Calculated properties

Sr2ScAg3 (space group P4/mmm) by r2SCAN → theoretical bandgap 0.00 eV
LiGaTe2 (space group P-4m2) by PBE0 → theoretical bandgap 2.14 eV [experiment: LiGaTe2 (chalcopyrite, I-42d): band gap 2.31 eV]
ordered Ga0.6Al0.4Bi (space group I-4m2) by vdW-DF2 → theoretical bandgap 0.00 eV
Cs2AuAs (space group Cmcm), ε_biax = -0.75% in the (001) plane by DD-RSH-CAM → theoretical bandgap 1.81 eV
Ga3BP3Sb (space group Amm2) by HSE06 → theoretical bandgap 1.55 eV
CdAlSbSe (space group R3m), -3.6% biaxial strain in (0001), no Poisson relaxation by HSE06 → theoretical bandgap 1.27 eV
Nb4Mo3Pt (space group Pmmm), ε_biax = +4.5% in the (001) plane by HSE06 → theoretical bandgap 0.00 eV
CaZnAsN (space group P4/nmm), using the CaNiAsN cell parameters by PBEsol → theoretical bandgap 0.00 eV